DFT results

crystal & symmetry & case & method & remark & result \\
\hline
(001) CuCl$_{2}$ & - & reaction Cu(DME)* + 2 Cl* → Cu vacancy + CuCl2(DME)(g) (DME = 1,2-dimethoxyethane) at a top Cu atom (originally bonded to 4 Cl), surface area of 1.67 nm² per cell & rev-vdW-DF2//r2SCAN+rVV10 & not checked against measurements; a lower magnetic state may exist; a state may be metastable; its electronic state is in doubt & desorption energy of the etch product 1.84 eV \\
clean Si(001)-(2×1) & - & reaction SiCl4(g) → SiCl3* + Cl* (dissociative adsorption; the two halves go to the two atoms of one dimer) at whichever two nearby dimer atoms give the lowest path (bare Si and bare Si), A = 2.36 nm² per surface cell & r2SCAN+rVV10 & not checked against measurements & adsorption energy before reaction (negative if bound) -0.41 eV; reaction energy (from the separated reactants to the product) -2.57 eV \\
gaseous CoBr(CO)2 & - & name: bromodicarbonylcobalt & PBE0-D3(BJ)//ωB97X-D3(BJ) & not checked against measurements & vertical ionization energy 8.88 eV; adiabatic ionization energy 8.58 eV; vertical electron affinity 1.41 eV; adiabatic electron affinity 1.79 eV; anion vertical detachment energy 2.05 eV \\
alpha-aluminum(III) oxide & R$\bar{3}$c & complex of the H interstitial and La on the Al site, charge -1, C1 symmetry, atom: the defect's H, with 2 Al, 3 O and 1 La as neighbours & r2SCAN meta-GGA & - & single-atom (Einstein) wavenumber (stiffest axis, with all other atoms held) 1945 cm-1; single-atom (Einstein) wavenumber (middle axis, with all other atoms held) 1428 cm-1; single-atom (Einstein) wavenumber (softest axis, with all other atoms held) 1176 cm-1 \\
aluminium arsenide & - & P on the As site, neutral charge state & PBEsol (partly with r2SCAN force constants) + T-matrix and Boltzmann transport & the same calculation in r2SCAN missed its lab check & lattice thermal conductivity at 300 K (1e17 defects/cm³) 70.5 W/(m K); lattice thermal conductivity at 300 K (1e18 defects/cm³) 70.1 W/(m K); lattice thermal conductivity at 300 K (1e19 defects/cm³) 66.9 W/(m K); lattice thermal conductivity at 300 K (1e20 defects/cm³) 50.8 W/(m K); lattice thermal conductivity at 300 K (1e21 defects/cm³) 24.1 W/(m K) \\
germanium & - & complex of a monovacancy and substitutional Bi, total magnetic moment 2 μB for q = -1 and 1 μB for q = -2 & HISS & the spin is unsure; such barriers missed their lab check, and real ones can be far lower & Marcus capture barrier (electron capture at charge -1) 0.28 eV; Marcus capture barrier (hole capture at charge -2) 0.53 eV \\
aqueous [NiCl3(OH)(H2O)]²⁻ & - & distorted trigonal bipyramidal, triplet & ωB97M-V/SMD//B3LYP-D4 with no outer waters & a species may have a lower form & HOMO energy -8.814 eV; LUMO energy (may be a diffuse state) 0.809 eV; continuum solvation energy -771.4 kJ/mol; dipole moment (about the center of mass) 4.84 D \\
a-Si$_{3}$N$_{4}$ slab terminated by NH$_{2}$ (4.3 nm⁻²) and NH (4.3 nm⁻²) & - & tetrakis(dimethylamido)hafnium adsorbed on a full inhibitor layer of CF3COOH (bound by CF3COOH + NH2* → C2O2F3* + NH3; 3.4 per nm²), A = 1.16 nm² per cell & transition-state theory on ωB97M-V//r2SCAN+rVV10 & not checked against measurements; one patch of a glass that a learned potential made; the slab has a lower form; with estimated vibrations & Arrhenius activation energy of molecular desorption (250 °C) 0.78 eV; log10 of the rate constant of molecular desorption in s⁻¹ (150 °C) 9.8; log10 of the rate constant of molecular desorption in s⁻¹ (250 °C) 11.6; log10 of the rate constant of molecular desorption in s⁻¹ (350 °C) 12.8 \\
AlMe2Cl adsorbed on bare GaP(110) & - & coverage 0.80 per nm², intact & HSE06-D3//r2SCAN+rVV10 & the same calculation in r2SCAN+rVV10 missed its lab check & adsorption energy (against half a free [AlMe2Cl]2 molecule) -1.30 eV \\
amorphous phase of InGaZnO$_{4}$ (3 K/ps quench) & - & Ga atom (bonded to 4 O at 1.79 to 1.89 Å), pristine, quenched model 5 & r2SCAN meta-GGA & such values missed their lab check; a learned potential made the glass & quadrupole coupling C_Q of ⁷¹Ga -20.1 MHz; field-gradient asymmetry η 0.88 \\
CH$_{3}$CCH/W(110) adsorption system & - & - & RPBE//rev-vdW-DF2 & the same calculation in rev-vdW-DF2 missed its lab check on binding energies & harmonic free energy of adsorption at 10 Pa (200 °C) -2.19 eV; harmonic free energy of adsorption at 10 Pa (300 °C) -1.92 eV; harmonic free energy of adsorption at 10 Pa (400 °C) -1.65 eV \\
deprotonation of aqueous [Hf(C$_{4}$H$_{3}$O$_{6}$)(OH)(H$_{2}$O)$_{4}$] to give [Hf(C$_{4}$H$_{3}$O$_{6}$)(OH)$_{2}$(H$_{2}$O)]⁻, 2 H$_{2}$O and H⁺ & - & ligand, in any protonation state: L-tartrate & r2SCAN-D4/SMD//B3LYP-D4 with 12 explicit outer waters & the same calculation in ωB97M-V/SMD missed its lab check; the method's mean absolute error on like measurements is 2.6 log units & pKa at 25 °C 2.1 \\
gas-phase dissociative electron attachment e⁻ + AlH2(OMe) → AlH2⁻ + OCH3 & - & - & PBE0-D3(BJ)//ωB97X-D3(BJ) & not checked against measurements & thermochemical threshold energy at 0 K 3.64 eV \\
4-layer MoS$_{2}$ slab with the stacking sequence AbA BcB CbC BcB & - & stacking notation starts at the bottom, capitals mark anions & DFT-LDA & not checked against measurements & lattice constant (fixed at the lone layer's) 3.120 Å; electrostatic potential step (vacuum above minus below) -83.8 mV; out-of-plane 2D polarization (positive upward) -0.742 pC/m \\
bare (110) face of molybdenum & - & MoCl5 adsorbed on a full inhibitor layer of (dimethylamino)trimethylsilane (bound by SiMe3(NMe2) → SiC5H14N* + ½ H2; 2.0 per nm²), A = 1.54 nm² per cell & optB88-vdW//r2SCAN+rVV10 & not checked against measurements; the inhibitors move aside, over an unknown barrier & molecular adsorption energy (negative if bound) -3.14 eV \\
HfO$_{2}$($\bar{1}$11) (monoclinic, hydroxylated, 2.3 terminal OH nm⁻² + 2.3 bridging OH nm⁻²) & - & C atom (in C4H10Al; bonded to 2 H, C and Al; C-C 1.53 Å, C-Al 2.01 Å) of the adsorbed product of the step O-H* + AlEt3 → O-AlEt2* + C2H6, surface coverage 0.76 nm⁻² & HSE06 ΔSCF on r2SCAN+rVV10 geometries & its lab check passed, but had no case like this; the product may have lower forms & core-level C 1s binding energy (from the vacuum level of the adsorbate-free surface, calibrated to one measured line) 288.64 eV \\
gas-phase dissociative ionization e⁻ + BMeF → BF + CH3⁺ + 2 e⁻ & - & - & ωB97M-V//ωB97X-D3(BJ) & not checked against measurements & thermochemical threshold energy at 0 K 11.78 eV \\
atomic O on the (110) surface of GaAs whose topmost Ga and As atoms each carry one OH and one H, respectively & - & coverage 0.74 per nm², reacted: OH (with H from the surface, on As) & RPBE-D3//r2SCAN+rVV10 & not checked against measurements; the surface is metastable, as it has a lower form; other products may be lower & reactive adsorption energy from the gas (negative if exothermic) -5.10 eV \\
TiO$_{2}$ (rutile) & - & P21/c structure, (101) layer retaining 25% of its full misfit strain on RuO$_{2}$ & GGA-PBEsol & not checked against measurements; its symmetry isn't settled & lowest zone-center optical phonon (24-atom cell, no LO-TO splitting) 8 cm-1; highest zone-center optical phonon (24-atom cell, no LO-TO splitting) 800 cm-1 \\
gaseous Co(CO)(NO)(SMe2) & - & name: carbonyl(dimethyl sulfide)(nitrosyl)cobalt & binary-encounter-Bethe (BEB) theory on Hartree-Fock orbitals with an ωB97M-V threshold & not checked against measurements; its ionization threshold is unsure; Hartree-Fock's electronic state may differ from DFT's; spin-contaminated & total electron-impact ionization cross section at 50 eV 14.2 Å²; total electron-impact ionization cross section at 70 eV 15.8 Å²; total electron-impact ionization cross section at 100 eV 16.0 Å²; total electron-impact ionization cross section at 200 eV 13.7 Å²; total electron-impact ionization cross section at 500 eV 8.60 Å²; total electron-impact ionization cross section at 1000 eV 5.37 Å² \\
third transition state in the aqueous cleavage of the Si-N bond of Si(NHSiH3)2(OH)-NHSiH3 (a cluster model of silicon nitride) by HF with H3PO4 & - & 3 further explicit waters, etchant at 1 mol/L, its parts already together, associative path; at this point: Si-F forms and 2 H transfers & ωB97M-V/SMD//B3LYP-D4 & - & Si-N Wiberg bond order (bond to the leaving group) 0.45; intrinsic atomic orbital charge on the central Si 1.78 e; intrinsic atomic orbital charge on the leaving N -0.92 e; Si-F Wiberg bond order (forming bond) 0.09 \\
strontium-doped ZrO$_{2}$ in the polar Pca2_1 phase, Sr on 3.12% of cation sites with compensating V_O on 1.56% of O sites & - & (111) film, ε$_{xx}$ = ε$_{yy}$ = -2%, single SQS cell (Zr$_{31}$SrO$_{63}$) & GGA-PBEsol & not checked against measurements & mean static permittivity (at fixed strain) 25.5; static permittivity normal to the film (at fixed strain) 27.3; mean optical permittivity 5.46; static permittivity along the long axis a (at fixed strain) 21.7; static permittivity along b (at fixed strain) 26.4; static permittivity along the polar axis c (at fixed strain) 28.5 \\
adsorbate-free Rh (111) facet & - & C atom (bonded to 3 H and Si; one of 3 alike) of intact adsorbed SiMe3(NMe2), surface coverage 1.01 nm⁻² & PBEsol ΔSCF on r2SCAN+rVV10 geometries & its lab check passed, but had no case like this & core-level C 1s binding energy (from the Fermi level, calibrated to one measured line) 283.89 eV \\
isolated neutral H–La diatomic system & - & state: lowest found, energy reference: free atoms & scalar-relativistic MP2 & not checked against measurements & interaction energy (0.35 Å apart) 349.9 eV; interaction energy (0.4 Å apart) 254.1 eV; interaction energy (0.45 Å apart) 190.7 eV; interaction energy (0.5 Å apart) 146.5 eV; interaction energy (0.6 Å apart) 89.18 eV; interaction energy (0.7 Å apart) 55.35 eV \\
Mg/O co-substituted wurtzite AlN (4.17% of cation sites Mg, 4.17% of anion sites O) & - & 0 GPa, Al$_{46}$Mg$_{2}$N$_{46}$O$_{2}$ quasirandom supercell, single configuration & r2SCAN+rVV10 & - & effective coordination number of O 3.8; mean bond length of O 1.926 Å \\
(100) HfF$_{4}$ & - & reaction Hf(C2H5)3* + F* → Hf vacancy + HfF(C2H5)3(g) at a top Hf atom (originally bonded to 6 F), surface area of 1.52 nm² per cell & ωB97M-V//r2SCAN+rVV10 & not checked against measurements & desorption energy of the etch product 3.10 eV \\
POCl$_{3}$ on an otherwise clean Cu(111) surface & - & molecular adsorbate, areal density 1.14 nm⁻² & r2SCAN+rVV10 & at best metastable, as a reacted form is lower in r2SCAN+rVV10 & shortest bond from adsorbate O to surface Cu 2.20 Å; largest change in P-O bond length on adsorption 0.016 Å; largest change in P-Cl bond length on adsorption -0.010 Å \\
the gas-phase dissociative electron attachment e⁻ + ZnCl(iPr-amd) → Zn(iPr-amd) + Cl⁻ & - & iPr-amd: N,N'-diisopropylacetamidinato & B2GP-PLYP-D3(BJ)//ωB97X-D3(BJ) & not checked against measurements & thermochemical threshold energy at 0 K 1.15 eV \\
Ni-for-Ti substitution at the (011) twin interface in TiSi$_{2}$ with the C54 structure & - & substituting on the most compressed Ti site, one solute atom per 1.13 nm², with a the shortest axis and c the longest & r2SCAN meta-GGA & not checked against measurements & segregation energy from a substitutional site in bulk TiSi2 (negative if bound) 0.08 eV \\
the reaction Al(CH3)2Cl* + RuF5* → Al(CH3)2ClF* + RuF4* on Al-terminated RuAl(100) & - & - & RPBE//rev-vdW-DF2 & - & activation barrier from the separately adsorbed reactants 0.55 eV \\
nickel monosilicide & Pnma & platinum atoms randomly occupying nickel lattice sites, 12% of Ni sites, equivalent to 6.2 per 100 total lattice sites & r2SCAN on PBEsol geometries & - & rough share of the projected density of states at the Fermi level (on Ni) 74 %; rough share of the projected density of states at the Fermi level (on Si) 19 %; rough share of the projected density of states at the Fermi level (on Pt) 7 % \\
uncoated TiN(100) substrate & - & ordered monolayer of the phosphonic acid C12H11O3P (R-PO(OH)2 → RPO3H* + ½ H2, R = biphenyl-4-yl), surface density 4.48 molecules per nm², 2 in each cell & optB88-vdW on rev-vdW-DF2 geometries & not checked against measurements; noisy by about 0.05 eV & work function of the uncoated surface 3.18 eV \\